Calculated properties

According to LAK on r2SCAN geometries, a Ga atom (neighbours O at 1.87, 1.88 and 1.91 Å; H at 1.55 Å; nearest metal Ga at 3.17 Å; 1.56 Å from the defect) at an O vacancy holding one H (charge +1; as H on metal; the missing O was bonded to 2 In and 2 Ga; nearest metals Ga at 1.8 Å, Ga at 2.6 Å, In at 2.7 Å, Ga at 3.5 Å and Ga at 3.5 Å) in a-InGaO (In:Ga = 2:1) (remark: such values missed their lab check; a learned potential made the glass; includes a lasting rearrangement of the glass) has a quadrupole coupling C_Q of ⁷¹Ga of -23.9 MHz and a field-gradient asymmetry η of 0.71.

According to LAK on r2SCAN geometries, a Ga atom (bonded to 5 O; 2.55 Å from the defect) at interstitial H (charge +1; as a hydroxyl; nearest metals Zn at 2.5 Å, Ga at 2.5 Å, Ga at 2.6 Å, Zn at 2.6 Å and Ga at 2.7 Å) in a-InGaZnO (In:Ga:Zn = 1:4:1) (remark: such values missed their lab check; a learned potential made the glass) has a quadrupole coupling C_Q of ⁷¹Ga of -14.8 MHz.

According to r2SCAN with semicore states, a Ga atom (bonded to 4 O at 1.82 to 1.96 Å) in Ga₂O₃ in the amorphous phase (pristine structure from quench run 7) (remark: such values missed their lab check; a learned potential made the glass; the sign means little, as η is near 1) has a quadrupole coupling C_Q of ⁷¹Ga of -28.2 MHz.

At the r2SCAN with semicore states level, a Ga atom (bonded to 4 O at 1.82 to 1.96 Å) in a-InGaO (In:Ga = 1:2) (pristine structure from quench run 6) (remark: such values missed their lab check; a learned potential made the glass; the sign means little, as η is near 1) shows a quadrupole coupling C_Q of ⁷¹Ga of 35.7 MHz.

According to r²SCAN, a Ga atom (bonded to 4 O; to 5 O without the defect; 2.23 Å from the defect) at an O vacancy (charge +2; the missing O was bonded to 1 In and 3 Ga; nearest metals Ga at 2.2 Å, Ga at 2.3 Å, Ga at 2.3 Å, In at 2.7 Å and Ga at 3.0 Å) in a-InGaO (In:Ga = 1:1) (remark: such values missed their lab check; a learned potential made the glass) has a quadrupole coupling C_Q of ⁷¹Ga of -15.9 MHz and a field-gradient asymmetry η of 0.46.

According to LAK on r2SCAN geometries, a Ga atom (bonded to 4 O; 3.86 Å from the defect) at interstitial H (charge -1; as H on metal; nearest metals Ga at 1.6 Å, Zn at 2.0 Å, Ga at 3.1 Å, Zn at 3.1 Å and Zn at 3.2 Å) in a-GaZnO (Ga:Zn = 5:1) (remark: such values missed their lab check; a learned potential made the glass; usually not the lowest form at this charge; includes a lasting rearrangement of the glass) has a quadrupole coupling C_Q of ⁷¹Ga of 22.8 MHz.

According to r²SCAN, a Ga atom (bonded to 5 O; to 4 O without the defect; 3.96 Å from the defect) at an O vacancy (charge 0; the missing O was bonded to 2 Ga and 1 Zn; nearest metals Ga at 1.5 Å, Ga at 1.7 Å, Zn at 2.5 Å, Ga at 3.5 Å and Ga at 3.8 Å) in a-GaZnO (Ga:Zn = 1:1) (remark: such values missed their lab check; a learned potential made the glass) has a quadrupole coupling C_Q of ⁷¹Ga of 22.6 MHz and a field-gradient asymmetry η of 0.47.

At the HSE06 on r2SCAN geometries level, a Ga atom (bonded to 4 O; 3.28 Å from the defect) at an O vacancy with one H 2.8 Å away (charge -1; as H on metal; the missing O was bonded to 2 Ga and 1 Zn; the metals nearest to the vacant site are Ga at 1.5 Å, Ga at 1.5 Å, Zn at 2.6 Å, Ga at 3.5 Å and Zn at 3.5 Å) in a-GaZnO (Ga:Zn = 2:1) (remark: such values missed their lab check; a learned potential made the glass; metals trap two of the electrons; the sign means little, as η is near 1) shows a quadrupole coupling C_Q of ⁷¹Ga of -21.3 MHz.